First-principles data

Within PBEsol ΔSCF on r²SCAN+rVV10 geometries, a surface In atom (bonded to 4 O, and to N of the adsorbate; 1.1 Å below the adsorbate-free surface's top heavy atom) beside intact adsorbed Hf(NMe2)4 on bare non-crystalline InGaZnO<sub>4</sub> (0.86 nm⁻² coverage) (remark: its lab check passed, but had no case like this; one small patch, and a learned potential made the glass; partly dissociated, with a bond stretched by over 18%) is found to have a core-level In 3d5/2 binding-energy shift (relative to the substrate's own line) of -0.17 eV.